Task: estimate the r²SCAN result for Hf4Zr16O37S (space group P1, no. 1).
Answer: modulus of rigidity (G) 90 GPa and Young modulus 228 GPa

Q: What does r²SCAN give for Bi6Al5IrTe6O36 (space group P321, no. 150)?
A: The mass density is 7.15 g/cc, the formation energy with respect to competing phases is 12 meV atom⁻¹ and the cohesive energy of the solid is 4.57 eV/atom.

Task: estimate the r²SCAN result for SrLaPt6P2 (space group P4mm, no. 99).
Answer: average volume per atom 18.3 Å³ per atom

Q: What does r²SCAN give for YCo4B (space group P6/mmm, no. 191)?
A: The mass density is 7.54 g/cc, the formation energy with respect to competing phases is 57 meV atom⁻¹, the cohesive energy of the solid is 5.08 eV/atom and the Fermi-level density of states is 0.57 per eV per atom.

Q: What does r²SCAN give for Mg6O5(O2) (space group P-3m1, no. 164)?
A: The incompressibility is 159 GPa.

Q: What does r²SCAN+rVV10 give for a neutral copper-site vacancy in PdCu2Be6 (space group Imma, no. 74)?
A: The change in net spin moment caused by a single vacancy is 0.00 Bohr magnetons.

Task: estimate the HSE06 result for NiTeO3 (space group Pnma).
Answer: theoretical band-gap energy 3.80 eV

Task: estimate the r²SCAN+U+rVV10 result for CaCu5RuV6O23 (space group P21).
Answer: average volume per atom 12.4 Å³ per atom

Task: estimate the HSEsol result for PbCu16Be7Ge8Te32 (space group P1, no. 1).
Answer: average volume per atom 25.6 Å³ per atom

Q: What does r²SCAN give for a neutral iridium-site vacancy in Y3IrSn2 (space group Pnma, no. 62)?
A: The change in net spin moment caused by a single vacancy is 1 Bohr magnetons.

Q: What does the study of doping limits (r²SCAN, against HSE06's band edges) give for SrBiSbO6 (space group P312, no. 149)?
A: The E_F − E_V at the p-type doping limit is 1.70 eV and the n-type Fermi-level pinning position below the conduction band edge is -0.84 eV.

Q: What does r²SCAN+rVV10 with independent particles and HSE06's gap, at 589 nm give for CsKIn2F6 (space group Pc, no. 7) (gap: HSE06, wavelength: 589, thickness: 500)?
A: The index of refraction at λ = 589 nm (if hν is below the direct bandgap) is 1.66 and the refractive-index anisotropy Δn at 589 nm (when below the direct energy gap) is 0.016.